First-principles data

Crystal & Symmetry & Theory & Result \\
\hline
Bi2MnTe4 & R-3m & r2SCAN+rVV10 & average atomic basin volume of bismuth from Bader analysis 26.9 Å^3; average atomic basin volume of manganese from Bader analysis 14.6 Å^3; average atomic basin volume of tellurium from Bader analysis 38.8 Å^3 \\
NaAuBr$_4$·2H$_2$O & No. 62 & r2SCAN+rVV10 & average atomic basin volume of sodium from Bader analysis 9.0 Å^3; average atomic basin volume of gold from Bader analysis 21.4 Å^3; average atomic basin volume of oxygen from Bader analysis 18.8 Å^3; average atomic basin volume of hydrogen from Bader analysis 2.6 Å^3; average atomic basin volume of bromine from Bader analysis 34.1 Å^3 \\
Sr$_6$BiP$_2$I$_3$ & No. 12 & r2SCAN+rVV10 & average atomic basin volume of strontium from Bader analysis 21.3 Å^3; average atomic basin volume of bismuth from Bader analysis 56.3 Å^3; average atomic basin volume of phosphorus from Bader analysis 44.8 Å^3; average atomic basin volume of iodine from Bader analysis 53.6 Å^3 \\
C$_{26}$H$_{30}$N$_8$O$_6$S$_2$ & No. 2 & r2SCAN+rVV10 & average atomic basin volume of carbon from Bader analysis 10.5 Å^3; average atomic basin volume of hydrogen from Bader analysis 4.8 Å^3; average atomic basin volume of oxygen from Bader analysis 17.3 Å^3; average atomic basin volume of nitrogen from Bader analysis 15.9 Å^3; average atomic basin volume of sulfur from Bader analysis 5.0 Å^3 \\
SbN$_2$H$_6$F$_5$ & No. 62 & r2SCAN+rVV10 & average atomic basin volume of antimony from Bader analysis 17.8 Å^3; average atomic basin volume of nitrogen from Bader analysis 11.1 Å^3; average atomic basin volume of hydrogen from Bader analysis 1.9 Å^3; average atomic basin volume of fluorine from Bader analysis 14.3 Å^3 \\
SrMgSbBr & No. 166 & r2SCAN+rVV10 & average atomic basin volume of strontium from Bader analysis 20.3 Å^3; average atomic basin volume of magnesium from Bader analysis 7.7 Å^3; average atomic basin volume of antimony from Bader analysis 56.7 Å^3; average atomic basin volume of bromine from Bader analysis 41.2 Å^3 \\
In$_2$CrS$_4$ (indium chromium sulfide) & No. 74 & DFT-r2SCAN & average atomic basin volume of indium from Bader analysis 17.6 Å^3; average atomic basin volume of chromium from Bader analysis 11.2 Å^3; average atomic basin volume of sulfur from Bader analysis 26.6 Å^3 \\
BaAgTeCl & No. 129 & r2SCAN+rVV10 & average atomic basin volume of silver from Bader analysis 22.3 Å^3; average atomic basin volume of barium from Bader analysis 26.2 Å^3; average atomic basin volume of tellurium from Bader analysis 38.1 Å^3; average atomic basin volume of chlorine from Bader analysis 27.7 Å^3 \\
Na2CdIrCl8 & P2/m & r2SCAN+rVV10 & average atomic basin volume of sodium from Bader analysis 9.0 Å^3; average atomic basin volume of cadmium from Bader analysis 17.4 Å^3; average atomic basin volume of iridium from Bader analysis 14.1 Å^3; average atomic basin volume of chlorine from Bader analysis 29.6 Å^3 \\
C$_{15}$H$_{18}$Br$_3$ClO$_3$ & No. 5 & r2SCAN+rVV10 & average atomic basin volume of carbon from Bader analysis 8.4 Å^3; average atomic basin volume of hydrogen from Bader analysis 6.5 Å^3; average atomic basin volume of oxygen from Bader analysis 13.1 Å^3; average atomic basin volume of bromine from Bader analysis 37.1 Å^3; average atomic basin volume of chlorine from Bader analysis 29.9 Å^3 \\
La3ThPa2N6 & C2/m & DFT-r2SCAN & average atomic basin volume of lanthanum from Bader analysis 21.8 Å^3; average atomic basin volume of thorium from Bader analysis 19.8 Å^3; average atomic basin volume of protactinium from Bader analysis 17.4 Å^3; average atomic basin volume of nitrogen from Bader analysis 14.1 Å^3 \\
Pb6AmF15 & R3m & DFT-r2SCAN & average atomic basin volume of lead from Bader analysis 20.7 Å^3; average atomic basin volume of americium from Bader analysis 16.6 Å^3; average atomic basin volume of fluorine from Bader analysis 14.2 Å^3 \\
Ca-Cu-Ag compound CaCu$_4$Ag$_8$ & No. 139 & DFT-r2SCAN & average atomic basin volume of calcium from Bader analysis 13.9 Å^3; average atomic basin volume of copper from Bader analysis 13.5 Å^3; average atomic basin volume of silver from Bader analysis 18.5 Å^3 \\
Mg-Pd-Pt compound Mg$_{11}$Pd$_4$Pt$_9$ & No. 65 & DFT-r2SCAN & average atomic basin volume of magnesium from Bader analysis 5.2 Å^3; average atomic basin volume of palladium from Bader analysis 21.1 Å^3; average atomic basin volume of platinum from Bader analysis 25.9 Å^3 \\
Ti3Ni3PdAs4 & Pm & DFT-r2SCAN & average atomic basin volume of titanium from Bader analysis 10.2 Å^3; average atomic basin volume of nickel from Bader analysis 12.5 Å^3; average atomic basin volume of palladium from Bader analysis 17.3 Å^3; average atomic basin volume of arsenic from Bader analysis 19.9 Å^3 \\
CaHf$_2$F$_{11}$ (calcium hafnium fluoride) & No. 72 & DFT-r2SCAN & average atomic basin volume of calcium from Bader analysis 11.4 Å^3; average atomic basin volume of hafnium from Bader analysis 9.6 Å^3; average atomic basin volume of fluorine from Bader analysis 14.9 Å^3 \\